RPBE on r2SCAN geometries run on RhAl (space group Pm-3m), Co on Al's site at the antiphase boundary on (110), with a shift of 1/2[1-11], after sliding sideways from the ideal structure (remark: not checked against measurements; an electronic state is unsure) finished: ΔE_seg (site adjacent to the fault plane, nearest position, negative = segregation favored) = 0.238 eV, E_seg at the most stable site near the fault, negative for binding = 0.207 eV
PBEsol on rescaled r2SCAN geometries (VASP) run on AsGa (space group F-43m, no. 216), Ca_Ga at the (111) extrinsic stacking fault, in the q = -1 charge state (remark: not checked against measurements; uncertain by about 0.005 eV from the potential step across the fault) finished: dopant segregation energy at the site closest to the fault plane, taken from the side of the polar fault with the lower dopant energy, negative values meaning segregation is favored = -0.094 eV, dopant segregation energy at the most favorable site near the fault, taken from the side of the polar fault with the lower dopant energy, negative values meaning segregation is favored = -0.097 eV